Computed values

Within r2SCAN+D3(BJ)-ATM, Ga incorporated on the Zn sublattice (Ga_Zn) in SnZn4SiO8 (I-4) (substitution level 1/8) (remark: doubtful: it includes the strain energy of another functional's geometry) is found to have a ΔE_sub of 0.42 eV. Within r²SCAN, Ge incorporated on the P sublattice (Ge_P) in B2NP (R3m) (substitution level 1/7) is found to have a ΔE_sub of 2.81 eV. P incorporated on the C sublattice (P_C) (site 2 of 2) in Al2Zr5C3 (C2/m) (substitution level 1/9) was studied in PBEsol, where its ΔE_sub equals -0.10 eV. Within RPBE, Sb substituting for Sn in half-Heusler HfNiSn (F-43m) (1 in 8) (remark: doubtful: it includes the strain energy of another functional's geometry) is found to have a ΔE_sub of 0.01 eV. Cd substituting for Ag in Ta6AuAg (Pm-3) (1 in 4) was studied in PBE (remark: doubtful: it includes the strain energy of another functional's geometry), where its ΔE_sub equals 0.16 eV. Ge incorporated on the N sublattice (Ge_N) (site 1 of 2) in beta-Si3N4 (substitution level 1/16) was studied in vdW-DF-cx (remark: doubtful: it includes the strain energy of another functional's geometry), where its ΔE_sub equals 7.21 eV. Sb incorporated on the Sn sublattice (Sb_Sn) in ilmenite-type SnZnO3 (R-3) (substitution level 1/8) was studied in PET-OMat-S (machine-learned potential), where its ΔE_sub equals 0.88 eV. Within LDA, Al incorporated on the Si sublattice (Al_Si) in HgCu2SiSe4 (I-4) (substitution level 1/4) is found to have a ΔE_sub of -1.08 eV. Li incorporated on the Ag sublattice (Li_Ag) in In4CuAg (I422) (substitution level 1/4) was studied in rSCAN (remark: doubtful: it includes the strain energy of another functional's geometry), where its ΔE_sub equals -0.47 eV. Within PBE, Ge incorporated on the Al sublattice (Ge_Al) (site 1 of 2) in Al2GaBSb4 (P3m1) (substitution level 1/8) (remark: doubtful: it includes the strain energy of another functional's geometry) is found to have a ΔE_sub of 1.00 eV. Au substituting for Mn in Rb2MnS2 (Ibam) (1 in 6) was studied in PW91 (remark: not the ground state; doubtful: it includes the strain energy of another functional's geometry), where its ΔE_sub equals 1.49 eV. Mn substituting for Ru in RuNiSi4 (P4/mmm) (1 in 4) was studied in vdW-DF-cx (remark: doubtful: it includes the strain energy of another functional's geometry), where its ΔE_sub equals 0.51 eV.